AlFe2B2 MAB phase(111) surface by r2SCAN => work function 4.9 eV
GaZnLa(10-12) surface (P63/mmc) by r2SCAN => work function 3.0 eV
Sn2Cu2Ca(20-1) surface (C2/m) by r2SCAN => work function 3.5 eV
Ga2Ca5As6(041) surface (Pbam) by r2SCAN+rVV10 => work function 4.2 eV
Cu3Li(112) surface (I4/mmm) by r2SCAN => work function 4.0 eV
antiperovskite TlCa3N(110) surface by r2SCAN => work function 2.4 eV
LiMgPdSn (F-43m), (110) surface by r2SCAN => work function 3.5 eV
CuTa2(301) surface (I4/mcm) by r2SCAN => work function 4.0 eV